{"compound": "isolated Mo adatom on Cu(100) with 25% Cr in the top layer", "method": "DFT-PBEsol", "remark": "functionals disagree on its spin; the added element's arrangement is assumed", "energy change on exchange with a surface atom [eV]": -0.075}